[vdW-DF3-opt2] strontium gold phosphide (SrAuP) (space group P63/mmc): volume = 22.9 Å³/atom
[DFT-r2SCAN] intermetallic Ni6Cu5Al (space group Immm), -1% [010] uniaxial strain: lattice constant a = 3.605 Å, lattice constant b = 6.797 Å, lattice constant c = 10.78 Å, density = 8.763 g/cm³, mean distance to the nearest neighbour = 2.463 Å, shortest distance from Ni to its first shell of neighbours = 2.455 Å